DFT results

When a sheet of Mn1 Ru1 Se2 (space group P-4m2, tetragonal) (4L) is calculated with rVV10, the magnetic moment per atom is 0.52 Bohr magnetons per atom.

When a sheet of H1 Rh1 S2 (space group Pmn2<sub>1</sub>, orthorhombic) (3L) is calculated with rVV10, the ionisation energy is 5.49 eV.

We ran mBEEF on Ba1 Ge1 Mg4 Si2 (space group P4/mmm, tetragonal) and found that its density of states N(E) averaged over approximately E<sub>F</sub> ± 0.4 eV is 0.126 states/eV per atom.

We ran optB88-vdW on La2 Nb1 O8 Ta1 (space group P2, monoclinic) and found that its calculated largest gap near E<sub>F</sub> is 3.458 eV and its calculated electronic gap between occupied and empty levels is 3.458 eV.

We ran DFT-LDA on Co1 Ga4 Ru2 Sc1 (space group R-3m, rhombohedral) and found that its density of states N(E) averaged over approximately E<sub>F</sub> ± 0.4 eV is 0.442 states/eV per atom.

When Au1 Mn4 N2 Ni1 (space group P-6m2, hexagonal) is calculated with OFR2, the density of states N(E) averaged over approximately E<sub>F</sub> ± 0.4 eV is 0.591 states/eV per atom, the spin polarization near the Fermi level is -29.38 % and the max. atomic spin moment m<sub>s</sub> is 2.892 Bohr magnetons.

We ran HISS on a neutral Al vacancy (V<sub>Al</sub>) (next to 10 Al and 2 Cr) in Al7 Cr1 (space group Fm-3m, cubic) (32 atoms/cell) and found that its density of states N(E) averaged over approximately E<sub>F</sub> ± 0.4 eV is 0.305 states/eV per atom, its spin polarization near the Fermi level is 15.12 % and its max. atomic spin moment m<sub>s</sub> is 3.850 Bohr magnetons.

When an Ag dopant on a Si site (Ag<sub>Si</sub>) in Ge2 Hf1 O8 Si1 (space group Pm, monoclinic) (substitution level 1/4) is calculated with mTASK, the total magnetic moment per cell is 1 Bohr magnetons and the max. atomic spin moment m<sub>s</sub> is 0.262 Bohr magnetons.

We ran PBEsol+DMFT on Cl4 Cu6 S1 Se3 (space group R3, rhombohedral) and found that its largest lasting magnetic moment of any d shell in the paramagnetic regime is 0.037 Bohr magnetons, its maximum instantaneous local moment of a d shell is 0.478 Bohr magnetons and its quasiparticle mass enhancement is 1.023.

When a (001) film of Sc5 Si2 Te2 (≈11-Å-thick layer with the outermost Sc substituted by La, indices in the ordered crystal's lattice basis) is calculated with HISS, the calculated VBM–CBM gap is 0.00 eV.

When In1 Sb1 Te4 (space group C2/m, monoclinic) is calculated with PET-OMAD-S (machine-learned potential), the Voigt–Reuss–Hill shear modulus is 12.39 GPa, the VRH-averaged elastic modulus E is 34.34 GPa, the Poisson's ratio from the Hill-averaged bulk and shear moduli is 0.386, the longitudinal wave velocity of the polycrystalline aggregate is 3.106 km/s, the speed of sound (shear waves, polycrystal) is 1.339 km/s and the θ<sub>D</sub> from the mean sound velocity is 145.1 K.

We ran optB86b-vdW on Cr2 Mn1 V1 (space group I4/mmm, tetragonal) and found that its density of states N(E) averaged over approximately E<sub>F</sub> ± 0.2 eV is 0.681 states/eV per atom.